Simulation summary

* CoUI6 [P-1]: r2SCAN+U+rVV10 electron effective mass along a direction 20° from [100] 2.1 m₀, effective mass of electrons at an angle of 20° to the crystallographic b axis 14 m₀
* Rb4Pa3Si4O17 [C2/m]: r2SCAN net spin moment with SOC 0.84 μB per formula unit